Calculated properties

NbTlOBr$_4$ (#5), +0.8% (010) biaxial strain
functional: r2SCAN+rVV10
longest distance from Br to its first shell of neighbours: 2.566 Å
strain normal to the (010) plane: -0.289 %

BiHgSrNa (#216), -4.5% (001) biaxial strain
functional: HSE03
calculated band gap: 0.33 eV

AuLiF$_2$ (#166)
functional: rVV10
electron effective mass: 1.06 m_e

Hf$_2$ZrSiC$_4$ (#160)
functional: PET-OMat-S (machine-learned potential)
remark: without LO-TO splitting
highest zone-center phonon: 677 cm-1

Al$_4$Fe$_3$Mn$_2$ (#164), pressurized to 12 GPa
functional: GGA-PBEsol
change in volume: -6.051 %

GeSi4C4Sn (Cm)
functional: PET-MAD-S 1.6 (machine-learned potential)
remark: without LO-TO splitting
highest zone-center phonon: 792 cm-1

ReCs$_2$F$_6$ (#164)
functional: r2SCAN meta-GGA
volume: 18.9 Å³/atom

PtPd$_2$ZrSi$_4$ (#6)
functional: r2SCAN meta-GGA
density: 8.056 g/cm³
mean distance to the nearest neighbour: 2.467 Å
lattice constant a: 5.731 Å
lattice constant b: 3.745 Å
lattice constant c: 5.976 Å
β of the conventional cell: 100.7 °